PBEsol run on antiperovskite Mg3NBi, P = 15 GPa finished: theoretical band gap = 0.92 eV
HSE06 run on Ca2PSb2 in Immm, No. 71 finished: theoretical band gap = 0.00 eV